| Compound | Space group | Theory | Remark | Total magnetic moment per atom [Bohr magnetons per atom] |
|---|---|---|---|---|
| YAsS | P4/nmm | r2SCAN+rVV10 | - | 0.00 |
| Ba<sub>3</sub>AlO<sub>5</sub> | I4/mcm | r²SCAN | - | 0.11 |
| Tc<sub>2</sub>MnSi | Fm-3m | r²SCAN | - | 0.00 |
| Zn<sub>3</sub>In<sub>2</sub>O<sub>6</sub> | P1 | r²SCAN | - | 0.00 |
| CsGa<sub>2</sub> | P2<sub>1</sub>/m | r2SCAN+rVV10 | - | 0.00 |
| LiCaGe<sub>2</sub> | Pnma | r²SCAN | - | 0.00 |
| Co<sub>3</sub>(AsO<sub>4</sub>)<sub>2</sub> | P2<sub>1</sub>/c | r2SCAN+U | the magnetic order is undecided | 0.23 |
| Tb3ThC2 | R-3m | r2SCAN+rVV10 | 4f moments left out | 0.19 |
| Cs6InAs3 | P21/m | r2SCAN+rVV10 | - | 0.00 |
| In<sub>2</sub>BiSe | I4<sub>1</sub>/amd | r2SCAN+rVV10 | - | 0.00 |
| YCu4Al2 | I4/mmm | r²SCAN | - | 0.00 |
| BSe2 | P21/c | HSE06+D3 | - | 0.00 |
| Ag<sub>2</sub>F<sub>5</sub> | P-1 | r²SCAN | - | 0.00 |
| Ca2Au17 | R-3m | r²SCAN | - | 0.00 |
| TmMn<sub>4</sub>Si<sub>2</sub> | P4<sub>2</sub>/mnm | r²SCAN | 4f moments left out | 0.00 |
| Ca<sub>5</sub>Y<sub>3</sub>Mn<sub>3</sub>Ti<sub>5</sub>O<sub>24</sub> | P1 | r²SCAN | the magnetic order is undecided | 0.30 |
| LiMo<sub>2</sub>O<sub>4</sub> | Imm2 | HSE | - | 0.14 |
| Fe<sub>5</sub>Al<sub>4</sub> | I4/mmm | r²SCAN | - | 1.38 |
| MgGaAlTe<sub>4</sub> | I-4 | r²SCAN | - | 0.00 |
| OsAsP | P2/m | r²SCAN | - | 0.00 |
| Li<sub>3</sub>P<sub>11</sub> | R3 | r2SCAN+rVV10 | - | 0.00 |
| BaCoO<sub>2</sub> | P3<sub>1</sub>21 | r²SCAN | - | 0.00 |
| La<sub>4</sub>Os<sub>6</sub>O<sub>19</sub> | I23 | GGA-PBEsol | - | 0.00 |
| Th2C2Te | C2/c | r²SCAN | - | 0.00 |